Q: What does LAK on r²SCAN geometries give for a Zn atom (bonded to 4 O; 3.67 Å from the defect) at an O vacancy holding one H (charge +1; as H on metal; the missing O was bonded to 2 In and 1 Ga; nearest metals Ga at 1.8 Å, In at 2.5 Å, In at 2.5 Å, Zn at 3.2 Å and In at 3.6 Å) in amorphous InGaZnO_x (In/Ga/Zn molar ratio 5/1/6) (remark: such values missed their lab check; a learned potential made the glass)?
A: The QCC C_Q for Zn-67 is 19.6 MHz.

Task: estimate the HSE06 on r²SCAN geometries result for a Zn atom (bonded to 4 O at 1.90 to 2.16 Å) in amorphous Ga-Zn mixed oxide with a molar Ga-to-Zn ratio of 1:1 (defect-free, quenched sample 5) (remark: such values missed their lab check; a learned potential made the glass).
Answer: QCC C_Q for Zn-67 30.8 MHz

Q: What does DFT (r2SCAN) give for a Zn atom (bonded to 5 O; 3.79 Å from the defect) at interstitial H (charge -1; as H on metal; nearest metals In at 1.8 Å, Zn at 1.8 Å, Zn at 2.8 Å, Zn at 2.9 Å and Zn at 3.0 Å) in amorphous In-Zn oxide (In:Zn = 1:5) (remark: such values missed their lab check; a learned potential made the glass; usually not the lowest form at this charge)?
A: The QCC C_Q for Zn-67 is 33.4 MHz and the quadrupolar asymmetry parameter η_Q is 0.36.

Task: estimate the LAK on r²SCAN geometries result for a Zn atom (bonded to 4 O; 3.76 Å from the defect) at an O vacancy with one H 2.6 Å away (charge -1; as H on metal; the missing O was bonded to 4 Zn; the metals nearest to the vacant site are Zn at 1.5 Å, Zn at 1.6 Å, Zn at 1.8 Å, Zn at 2.1 Å and Zn at 3.5 Å) in amorphous Ga-Zn mixed oxide with a molar Ga-to-Zn ratio of 1:2 (remark: such values missed their lab check; a learned potential made the glass; metals trap two of the electrons, and in HSE06 such forms are almost never as stable as charge +1).
Answer: QCC C_Q for Zn-67 16.8 MHz

Task: estimate the HSE06 on r²SCAN geometries result for a Zn atom (bonded to 4 O at 1.89 to 2.05 Å) in amorphous In-Ga-Zn oxide (In:Ga:Zn = 1:3:6) (defect-free, quenched sample 8) (remark: such values missed their lab check; a learned potential made the glass; the sign means little, as η is near 1).
Answer: QCC C_Q for Zn-67 -19.1 MHz

Q: What does DFT (r2SCAN) give for a Zn atom (bonded to 4 O at 1.91 to 2.04 Å) in amorphous InGaZnO_x (In/Ga/Zn molar ratio 2/1/2) (defect-free, quenched sample 5) (remark: such values missed their lab check; a learned potential made the glass)?
A: The QCC C_Q for Zn-67 is 16.1 MHz and the quadrupolar asymmetry parameter η_Q is 0.65.

Task: estimate the HSE06 on r²SCAN geometries result for a Zn atom (bonded to 4 O; 3.11 Å from the defect) at an O vacancy (charge +2; the missing O was bonded to 5 Zn; nearest metals Zn at 2.3 Å, Zn at 2.3 Å, Zn at 2.4 Å, Zn at 2.6 Å and Zn at 2.7 Å) in amorphous Ga-Zn oxide (Ga:Zn = 1:5) (remark: such values missed their lab check; a learned potential made the glass; includes a lasting rearrangement of the glass).
Answer: QCC C_Q for Zn-67 13.1 MHz

Task: estimate the DFT (r2SCAN) result for a Zn atom (bonded to 5 O at 1.98 to 2.19 Å) in amorphous In-Zn mixed oxide with a molar In-to-Zn ratio of 1:2 (defect-free, quenched sample 3) (remark: such values missed their lab check; a learned potential made the glass).
Answer: QCC C_Q for Zn-67 -6.9 MHz and quadrupolar asymmetry parameter η_Q 0.63

Task: estimate the DFT (r2SCAN) result for a Zn atom (bonded to 3 O; to 4 O without the defect; 1.80 Å from the defect) at an O vacancy (charge 0; the missing O was bonded to 1 In and 2 Zn; nearest metals Zn at 1.7 Å, Zn at 1.8 Å, In at 1.8 Å, In at 3.2 Å and Ga at 3.5 Å) in amorphous InGaZnO_x (In/Ga/Zn molar ratio 3/1/2) (remark: such values missed their lab check; a learned potential made the glass).
Answer: QCC C_Q for Zn-67 -10.5 MHz and quadrupolar asymmetry parameter η_Q 0.12

Q: What does DFT (r2SCAN) give for a Zn atom (bonded to 4 O; 3.05 Å from the defect) at interstitial H (charge +1; as a hydroxyl; nearest metals Zn at 2.4 Å, Zn at 2.4 Å, Zn at 2.6 Å, Zn at 2.6 Å and In at 2.6 Å) in amorphous In-Zn mixed oxide with a molar In-to-Zn ratio of 1:3 (remark: such values missed their lab check; a learned potential made the glass; the sign means little, as η is near 1)?
A: The QCC C_Q for Zn-67 is 12.3 MHz and the quadrupolar asymmetry parameter η_Q is 0.95.

Task: estimate the HSE06 on r²SCAN geometries result for a Zn atom (bonded to 4 O; 3.26 Å from the defect) at an O vacancy holding one H (charge +1; as H on metal; the missing O was bonded to 2 Ga and 1 Zn; nearest metals Ga at 1.7 Å, Ga at 1.7 Å, Zn at 2.6 Å, Ga at 3.5 Å and Zn at 3.5 Å) in amorphous InGaZnO_x (In/Ga/Zn molar ratio 2/3/1) (remark: such values missed their lab check; a learned potential made the glass; includes a lasting rearrangement of the glass; the sign means little, as η is near 1).
Answer: QCC C_Q for Zn-67 30.3 MHz

Q: What does HSE06 on r²SCAN geometries give for a Zn atom (bonded to 4 O; 3.47 Å from the defect) at an O vacancy with one H 4.2 Å away (charge -1; as H on metal; the missing O was bonded to 1 In and 3 Zn; the metals nearest to the vacant site are Ga at 1.5 Å, In at 1.8 Å, Zn at 2.5 Å, Zn at 2.6 Å and Zn at 3.3 Å) in amorphous InGaZnO_x (In/Ga/Zn molar ratio 1/1/4) (remark: such values missed their lab check; a learned potential made the glass; metals trap two of the electrons, and in HSE06 such forms are almost never as stable as charge +1; the sign means little, as η is near 1)?
A: The QCC C_Q for Zn-67 is 17.7 MHz.

Q: What does HSE06 on r²SCAN geometries give for a Zn atom (bonded to 5 O at 1.96 to 2.47 Å) in amorphous InGaZnO_x (In/Ga/Zn molar ratio 3/2/1) (defect-free, quenched sample 4) (remark: such values missed their lab check; a learned potential made the glass)?
A: The QCC C_Q for Zn-67 is 12.7 MHz.

Task: estimate the DFT (r2SCAN) result for a Zn atom (bonded to 4 O at 1.91 to 2.08 Å) in amorphous InGaZnO_x (In/Ga/Zn molar ratio 4/1/1) (defect-free, quenched sample 5) (remark: such values missed their lab check; a learned potential made the glass).
Answer: QCC C_Q for Zn-67 23.2 MHz and quadrupolar asymmetry parameter η_Q 0.68

Q: What does HSE06 on r²SCAN geometries give for a Zn atom (bonded to 4 O; 2.83 Å from the defect) at an O vacancy with one H 2.1 Å away (charge -1; as H on metal; the missing O was bonded to 1 Ga and 3 Zn; the metals nearest to the vacant site are Ga at 1.5 Å, Zn at 1.7 Å, Zn at 1.8 Å, Zn at 2.0 Å and Zn at 3.3 Å) in amorphous InGaZnO_x (In/Ga/Zn molar ratio 1/1/2) (remark: such values missed their lab check; a learned potential made the glass; it may ionize in a larger cell; metals trap two of the electrons, and in HSE06 such forms are almost never as stable as charge +1)?
A: The QCC C_Q for Zn-67 is 21.8 MHz.

Q: What does HSE06 on r²SCAN geometries give for a Zn atom (bonded to 4 O; to 5 O without the defect; 2.07 Å from the defect) at an O vacancy holding two H (charge 0; as two H on metals; the missing O was bonded to 1 In, 1 Ga and 1 Zn; nearest metals Ga at 1.7 Å, Zn at 2.1 Å, In at 2.3 Å, Ga at 3.3 Å and Ga at 3.7 Å) in amorphous In-Ga-Zn oxide (In:Ga:Zn = 1:4:1) (remark: such values missed their lab check; a learned potential made the glass; the sign means little, as η is near 1)?
A: The QCC C_Q for Zn-67 is -8.1 MHz.